Simulation summary

compound, symmetry, case, theory, remark, result, experimental value
pyrite-type PdSb2(1 1 1) surface, -, 11.2 Å thick film, PBE, doubtful: it includes the strain energy of another functional's geometry, surface energy 0.8 J/m2, -
PtPdGeSi(0 1 0) surface, "P21/m, No. 11", 3.6 Å thick film, PBE, doubtful: it includes the strain energy of another functional's geometry, surface energy 0.9 J/m2, -
Th2Cd, "I4/mcm, No. 140", -, SevenNet-0 (machine-learned potential), -, atomic volume 30 Å³/atom, -
bct In(1 0 1) surface, -, 8.3 Å thick film, PBE, -, surface energy 0.3 J/m2, In (I4/mmm): mean surface energy = 0.63 J/m² (generally measured just below the melting point)